Simulation summary

- CrBr2 (C2/m): r2SCAN+U+rVV10 magnetic moment per atom 0.00 μB per atom
- TiNF (Imma): r2SCAN+rVV10 magnetic moment per atom 0.00 μB per atom
- NbRuI6 (F222): HSE06 calculated E_gap 0.00 eV
- BiRb5O5 (P1): r2SCAN magnetic moment per atom 0.00 μB per atom